Simulation summary

Q: What does PBEsol give for the band of the C-H stretch of CH bonded to three Si (one mode per cell) at the reacting site before the step Cl* + H* → HCl(g) (at the two atoms of one dimer (Si-Cl and C-H)) on otherwise clean Si(001)-(2×1) surface (2.4 nm² per periodic cell)?
A: The band position (harmonic approximation) is 2937 cm⁻¹.

Task: estimate the rev-vdW-DF2 result for the band of the antisymmetric C-H stretch of CH3 bonded to Al (4 modes per cell) at the reacting site after the step O-SiMe3* + AlMe3 → O-AlMe2* + SiMe4 (earlier: SiMe3(NMe2) binds at O-H and loses NMe2 as HNMe2) on α-cristobalite SiO2(101) with 4.9 single silanols per nm² (1.6 nm² cell) (remark: such values missed their lab check in r2SCAN+rVV10; the product may have lower forms).
Answer: ω_harm (intensity-weighted mean) 2979 cm⁻¹